TiCo2Pt (P4/mmm)
functional: MACE-MPA-0 (machine-learned potential)
shear modulus (Hill average): 114.8 GPa
Young's modulus (Hill average): 293.8 GPa
elastic constant C11: 349.3 GPa
elastic constant C12: 172.1 GPa
elastic constant C13: 170.4 GPa
elastic constant C33: 287.6 GPa

Sc2Ca2Sb2P (I4/mmm)
functional: MACE-MPA-0 (machine-learned potential)
shear modulus (Hill average): 31.61 GPa
Young's modulus (Hill average): 78.89 GPa
elastic constant C11: 129.4 GPa
elastic constant C12: 14.54 GPa
elastic constant C13: 17.19 GPa
elastic constant C33: 113.2 GPa